Computed values

With DFT (PBEsol), we obtain for Zr3Be5Zn in P-62m an atomic volume of 13.9 Å³/atom. With r2SCANh, we obtain for Ba2Cu2ThS5 in C2/m a net spin moment of 0.00 Bohr magnetons per atom. Calculations on LiMg2Be2B in R-3m with r2SCAN meta-GGA yield a compression modulus of 47 GPa. With HSE06 hybrid DFT, we obtain for CuGa3P2Se2 in P-4m2 a calculated VBM–CBM gap of 1.57 eV. With DD-r2SCANH with spin-orbit coupling, we obtain for Cs3Sc2Br9 in P-3m1 a calculated VBM–CBM gap of 5.32 eV. Calculations on SnGe4Te5 in R3m with r2SCAN+rVV10 yield an atomic volume of 28.1 Å³/atom. Calculations on FeB3O6 in P-1 with r2SCAN+U yield a max. atomic moment of 3.79 μB, a net magnetization of 0.00 T and a min(E_non-FM) − EFM of -6 meV per magnetic atom. With r2SCANh, we obtain for LiCu2PS4 in Pmn2_1 an E_f of -0.65 eV per atom. Calculations on MnGeTe3 in C2/m with r2SCAN meta-GGA yield an E_f of -0.27 eV per atom. With r2SCAN meta-GGA, we obtain for URh3B2 in P6/mmm a max. atomic moment of 2.12 μB, a net magnetization of 0.00 T, a Fermi-level spin polarization magnitude of 0.0 % and a min(E_non-FM) − EFM of -7 meV per magnetic atom. With r2SCAN meta-GGA, we obtain for CsCdScS3 in R3m an E_f of -1.56 eV per atom. Calculations on Rb3Na2Y5O10 in P-1 with r2SCAN meta-GGA yield an atomic volume of 16.3 Å³/atom. With r2SCAN meta-GGA, we obtain for Heusler LuPd2In in Fm-3m a density of 11.29 g/cm^3, a decomposition energy (negative if stable) of -46 meV per atom, a cohesive energy of 4.62 eV per atom and a DOS at EF of 0.43 per eV per atom. Calculations on SmBO3 in Pnma with DFT (PBE) yield a shear modulus of 51 GPa and a tensile modulus of 134 GPa. With r2SCAN meta-GGA, we obtain for BaSi2S5 in I-42d an atomic volume of 25.3 Å³/atom. Calculations on RbLa2AsS2 in P-3m1 with r2SCAN+rVV10 yield an E_f of -2.07 eV per atom. Calculations on Li2Pd5F12 in Immm with r2SCAN meta-GGA yield an atomic volume of 13.4 Å³/atom. With r2SCAN meta-GGA, we obtain for CsCu3TiSe4 in P2_1/m a net spin moment of 0.00 Bohr magnetons per atom. With DFT (PBE), we obtain for titanium monohydride (TiH) in Fm-3m a net spin moment of 0.00 Bohr magnetons per atom. With r2SCAN meta-GGA, we obtain for cobalt(III) phosphate (CoPO4) in P3_121 a net spin moment of 0.00 Bohr magnetons per atom. With r2SCAN meta-GGA, we obtain for Pr2NiTiO6 in P2_1/c (remark: 4f moments left out) a max. atomic moment of 1.63 μB, a net magnetization of 0.00 T and a min(E_non-FM) − EFM of -11 meV per magnetic atom. With r2SCAN meta-GGA, we obtain for K2PtBr5 in P4/m a density of 4.05 g/cm^3, a decomposition energy (negative if stable) of 38 meV per atom and a cohesive energy of 2.94 eV per atom. Calculations on diopside (calcium magnesium disilicate) in C2/c with r2SCAN meta-GGA yield a high-frequency dielectric constant ε∞ (r2SCAN) of 2.85. With r2SCAN+rVV10, we obtain for cesium hexafluororhenate(IV) (Cs2ReF6) in P-3m1 an E_f of -2.83 eV per atom. With r2SCAN meta-GGA, we obtain for RbReF6 in R-3m a net spin moment of 0.25 Bohr magnetons per atom. With r2SCAN meta-GGA, we obtain for titanium nickelide (TiNi) in I4/mmm a density of 6.60 g/cm^3, a decomposition energy (negative if stable) of 47 meV per atom, a cohesive energy of 5.02 eV per atom and a DOS at EF of 1.02 per eV per atom. As measured, TiNi (high-temperature phase, Pm-3m) has a density of 6.45 g/cm³ (Nitinol, near-equiatomic). Calculations on Na4Sr5Mn2Te9 in I4/mmm with r2SCAN meta-GGA yield a density of 4.43 g/cm^3, a decomposition energy (negative if stable) of 32 meV per atom and a cohesive energy of 3.48 eV per atom. With DFT (PBE), we obtain for Hf4Ta2O13 in P-1 a net spin moment of 0.00 Bohr magnetons per atom. Calculations on SrIrPt in Imma with r2SCAN meta-GGA yield a density of 13.56 g/cm^3, a cohesive energy of 5.51 eV per atom and a DOS at EF of 0.50 per eV per atom. Calculations on AuBrF in Ibam with HSE06 hybrid DFT yield a calculated smallest direct gap of 2.29 eV. Calculations on LuF2 in Fm-3m with r2SCAN meta-GGA yield a max. atomic moment of 0.17 μB, a net magnetization of 0.25 T, a Fermi-level spin polarization magnitude of 5 % and a min(E_non-FM) − EFM of 99 meV per magnetic atom. With DD-r2SCANH with spin-orbit coupling, we obtain for Sr3CeS7 in Imm2 a calculated VBM–CBM gap of 2.05 eV.